{"formula": "AcInSi", "sg": "Imma, orthorhombic", "xc": "r2SCAN", "formation energy [eV per atom]": -0.62}
{"formula": "WMoZn₂C", "sg": "P3m1, trigonal", "xc": "r2SCAN", "formation energy [eV per atom]": 0.05}